Computed values

CsBrF4 (Immm) by HSE06+D3 -> formation enthalpy -1.69 eV per atom
Sc2Pt3Si2 (Pbam) by r²SCAN -> formation enthalpy -1.27 eV per atom
CaAg2Au4 (I4/mmm) by r²SCAN -> formation enthalpy -0.38 eV per atom
YHf2Ga9 (P4/mmm) by r²SCAN -> formation enthalpy -0.43 eV per atom
InIrO4 (P21/c) by r²SCAN -> formation enthalpy -1.22 eV per atom
AgCdGaTe3 (C222) by r²SCAN -> formation enthalpy -0.40 eV per atom
SrTi2Nb2O6 (P4/mmm) by r²SCANh -> formation enthalpy -2.88 eV per atom
MgCd2ZnSe4 (I-4) by r²SCAN+rVV10 -> formation enthalpy -0.93 eV per atom
In2BiTe (P-3m1), non-spin-polarized by r²SCAN+rVV10 -> formation enthalpy -0.18 eV per atom
Sc2SeS2 (C2/m) by r²SCAN -> formation enthalpy -2.09 eV per atom
MgHg4Se5 (I-4m2) by r²SCAN+rVV10 -> formation enthalpy -0.47 eV per atom
Sr2Ni10H (Cmmm) by r²SCAN -> formation enthalpy 0.00 eV per atom
CdGaSbTe (R3m) by HSE06+D3 -> formation enthalpy -0.28 eV per atom
CuGaSnS4 (I-4) by r²SCAN -> formation enthalpy -0.59 eV per atom
VCo4Be3 (R-3m) by r²SCAN -> formation enthalpy -0.22 eV per atom
LiCaPb (P-6m2) by r²SCAN -> formation enthalpy -0.60 eV per atom
Ta2Fe3Ge (P63/mmc) by r²SCAN -> formation enthalpy -0.24 eV per atom
BaPb3Te4 (R-3m) by r²SCAN+rVV10 -> formation enthalpy -0.87 eV per atom
Y2CH2 (P-3m1) by optB86b-vdW -> formation enthalpy -0.64 eV per atom
CuHg2BSe4 (I-4) by r²SCAN+rVV10 -> formation enthalpy -0.20 eV per atom
Ba5Nb3O13 (P63/m) by PBEsol -> formation enthalpy -2.83 eV per atom
TlLaTe4 (P4/nbm) by r²SCAN+rVV10 -> formation enthalpy -0.90 eV per atom
YMoN2 (Pnma) by r²SCAN -> formation enthalpy -1.31 eV per atom
Ca3Ir4Ge4 (I-43m) by r²SCAN -> formation enthalpy -0.75 eV per atom